{"compound": "MgAg2Sn", "space_group": "P4/mmm, #123", "system": "C_i (q = 0), 32-atom cell, from the pure elements", "method": "HSE06", "remark": "doubtful: it includes the strain energy of another functional's geometry", "ΔE_f [eV]": 3.99}
{"compound": "HfZrZn2", "space_group": "P4/mmm", "system": "neutral C interstitial, 32-atom cell, from the pure elements", "method": "SevenNet-0+D3(BJ) (machine-learned potential)", "ΔE_f [eV]": 0.36}
{"compound": "Ti3WAl2C2", "space_group": "P3m1, #156", "system": "Va_C (q = 0) (next to 6 Ti), 32-atom cell, from the pure elements", "method": "HSE06", "remark": "doubtful: it includes the strain energy of another functional's geometry", "ΔE_f [eV]": 3.30}
{"compound": "YSc5AlN7", "space_group": "Cm, #8", "system": "Va_Sc (q = 0) (site 4 of 5), 42-atom cell, from the pure elements", "method": "PBEsol", "ΔE_f [eV]": 9.44}
{"compound": "Zr5N5O2", "space_group": "C2/m, #12", "system": "Va_Zr (q = 0) (next to 5 N and 1 O), 36-atom cell, from the pure elements", "method": "SevenNet-0 (machine-learned potential)", "ΔE_f [eV]": 5.05}
{"compound": "Sc3Rh2Ag", "space_group": "P4/mmm, #123", "system": "Va_Rh (q = 0), 24-atom cell, from the pure elements", "method": "BLYP", "remark": "doubtful: it includes the strain energy of another functional's geometry", "ΔE_f [eV]": 2.20}
{"compound": "ZrCu6Ga6", "space_group": "C2/m, #12", "system": "Va_Cu (q = 0) (site 1 of 2), 26-atom cell, from the pure elements", "method": "r²SCAN", "ΔE_f [eV]": 0.81}
{"compound": "Hf3ZrS2Se6", "system": "Va_Hf (q = 0) (site 1 of 3) in a sheet, 36-atom cell, from the pure elements", "method": "PBEsol", "remark": "doubtful: the cell, or its vacuum, may be too small for this result", "ΔE_f [eV]": 7.17}